Simulation summary

Q: What does DFT-r2SCAN give for InGa3SbAs3 (No. 156)?
A: The E_f is -0.34 eV/atom.

Task: estimate the DFT-PBEsol result for Ta2WSi2C5 (No. 156).
Answer: E_f 0.16 eV/atom

Task: estimate the optB88-vdW result for PbSiAs2 (No. 122) (remark: doubtful: it includes the strain energy of another functional's geometry).
Answer: E_f 0.05 eV/atom

Task: estimate the DFT-HSE06 result for Ba2C2I (No. 15) (remark: doubtful: it includes the strain energy of another functional's geometry).
Answer: E_f -0.70 eV/atom

Q: What does HSE06+D3(BJ) give for C7H4Br2Se (No. 11)?
A: The E_f is 0.17 eV/atom.

Q: What does r2SCAN+D3(BJ) give for HfSnSe2Te2 (No. 156)?
A: The E_f is -0.75 eV/atom.

Task: estimate the DFT-PBEsol result for LuGa2 (No. 191).
Answer: E_f -0.60 eV/atom

Q: What does SevenNet-0 (machine-learned potential) give for Nb2CoCuAl4 (No. 166)?
A: The E_f is -0.13 eV/atom.

Q: What does MS0 give for YbH4N2 (No. 141) (remark: doubtful: it includes the strain energy of another functional's geometry)?
A: The E_f is -0.73 eV/atom.

Q: What does DFT-r2SCAN give for ZnHg4SeTe4 (Imm2)?
A: The E_f is -0.26 eV/atom.

Task: estimate the DFT-r2SCAN result for AlB4Sb3As2 (R3m).
Answer: E_f 0.28 eV/atom

Task: estimate the MS-PBEl result for Cd2Fe2Ge2N (No. 12) (remark: doubtful: it includes the strain energy of another functional's geometry).
Answer: E_f 0.29 eV/atom

Task: estimate the optB88-vdW result for Au2InSn4 (No. 166) (remark: doubtful: it includes the strain energy of another functional's geometry).
Answer: E_f -0.07 eV/atom

Q: What does rev-vdW-DF2 give for MgCd2ZnO4 (No. 25)?
A: The E_f is -1.33 eV/atom.

Q: What does DFT-PBEsol give for Co6HfTiNbSi6 (No. 42)?
A: The E_f is -0.72 eV/atom.

Q: What does PET-MAD-S 1.6 (machine-learned potential) give for MoAl4 (I4/m)?
A: The E_f is -0.29 eV/atom.

Q: What does WC give for CaGe2 (calcium digermanide) (No. 136) (remark: doubtful: it includes the strain energy of another functional's geometry)?
A: The E_f is 0.11 eV/atom.

Task: estimate the PET-OMAD-S (machine-learned potential) result for Ga2Al2N3As (No. 8).
Answer: E_f -0.58 eV/atom

Q: What does DFT-r2SCAN give for Pb3ZrSn2O9 (No. 8)?
A: The E_f is -2.01 eV/atom.

Task: estimate the DFT (LDA) result for Cu2HgSnTe4 (No. 40) (remark: doubtful: it includes the strain energy of another functional's geometry).
Answer: E_f -0.09 eV/atom

Q: What does r2SCAN+rVV10 give for Al8Sn (No. 139)?
A: The E_f is 0.10 eV/atom.

Q: What does DFT-PBEsol give for Cs4Au2BiP (Amm2)?
A: The E_f is -0.45 eV/atom.

Q: What does vdW-DF give for TiPd2O6 (No. 162)?
A: The E_f is -1.40 eV/atom.

Q: What does r2SCAN+D3(BJ) give for LuPd3Au (P-1) (remark: doubtful: it includes the strain energy of another functional's geometry)?
A: The E_f is -0.68 eV/atom.